Lu₂Ga₂SiGe₃O₁₄ (No. 12) by WC (remark: doubtful: it includes the strain energy of another functional's geometry) → enthalpy of mixing ΔH_mix from the R3̄m end members Lu₄SiGe₃O₁₄ and Ga₄SiGe₃O₁₄ 0.843 meV per atom